Computed values

formula; symmetry; method; ΔE_mix vs. Im-3m Nb and Im-3m Au [meV/atom]; isotropic Poisson ratio (VRH); polycrystalline longitudinal sound velocity [km s⁻¹]; transverse sound velocity v_t of the polycrystalline aggregate [km s⁻¹]; Debye temperature (elastic) [K]
Nb7Au intermetallic; No. 229; PET-OMAD-S (machine-learned potential); -42.33; 0.359; 4.785; 2.243; 290.4